DFT results

rev-vdW-DF2 gives the band of the Si-O stretch of OH bonded to Si (mixed with the motion of the slab's own bonds; one mode per cell) at the reacting site before the step O-HfCl3* + H → O-HfCl2* + HCl (earlier: HfCl4 binds at O-H and loses Cl as HCl) on low-cristobalite SiO2(101) (single-silanol coverage: 4.9 nm⁻²) (cell covering 1.6 square nanometres) (remark: such values missed their lab check in r2SCAN+rVV10) a harmonic wavenumber of 902 cm-1. rev-vdW-DF2 predicts that the band of the antisymmetric Hf-O stretch of O bonded to two Al and Hf (mixed with the skeletal bend at Al bonded to six O; the higher in wavenumber of 2 such; one mode per cell) at the reacting site after the step O-H* + (O)2HfCl2* → (O)3HfCl* + HCl (earlier: HfCl4 binds at O-H and loses Cl as HCl, then the grafted group loses Cl as HCl to another O-H) on hydroxylated alpha-Al2O3 (0001) carrying 15.3 × 10¹⁴ bridging OH/cm² (cell covering 1.4 square nanometres) (remark: such values missed their lab check in r2SCAN+rVV10; the product may have lower forms; less sure, as it couples to atoms that were held) has a harmonic wavenumber of 775 cm-1. PBEsol at r2SCAN's lattice gives a pair made of a N vacancy and S at the N position in wurtzite GaN (charge +1, C1 symmetry, local vibrational mode: the 3rd highest of 3, in a phonon gap) (remark: its lab check passed, but had no case like this) a harmonic wavenumber of 354 cm-1. r2SCAN+rVV10 gives the band of the Ru-C stretch of CH bonded to two C and Ru (2 modes per cell) at the reacting site after the step N-H* + RuCp2 → N-Ru(C5H5)* + CpH on (0001)-oriented β-Si3N4 with 6.0 NH2 and 6.0 NH surface species per nm² (cell covering 1.5 square nanometres) (remark: such values missed their lab check in r2SCAN+rVV10; the product may have lower forms; less sure, as it couples to atoms that were held) a harmonic wavenumber (intensity-weighted mean) of 452 cm-1 and a harmonic wavenumber with D in place of H of 428 cm-1. PBEsol predicts that the band of the antisymmetric Al-C stretch of CH3 bonded to Al (mixed with the skeletal bend at Al bonded to two C and two O; one mode per cell) at the reacting site after the step O-H* + AlMe3 → O-AlMe2* + CH4 on amorphous InGaZnO4 surface model (OH coverage = 6.9 nm⁻²) (cell covering 1.2 square nanometres) (remark: such values missed their lab check in r2SCAN+rVV10; one small patch, and a learned potential made the glass; the product may have lower forms) has a harmonic wavenumber of 664 cm-1.